Calculated properties

compound	symmetry	case	theory	electron work function [eV]
Zr2HfN3(001)	No. 71	film thickness 19.3 Å	optB86b-vdW	3.2
L12 MnNi3(111)	-	film thickness 6.1 Å	PW91	4.6
Tc	-	thin (0001)-oriented layer, t ≈ 9 Å, outermost Tc atoms replaced with Re	DFT (PBE)	5.0
PdNiSi2	P21/m	(001) surface, 11.8 Å film	DFT (PBE)	4.6